crystal	symmetry	method	remark	enthalpy of mixing ΔH_mix from the I4̄2m end members Zn₄Se₃Te and Zn₄S₃Te [meV atom⁻¹]
Zn₄Se₂STe	I4̄2m	HISS+SOC	doubtful: it includes the strain energy of another functional's geometry	-2.151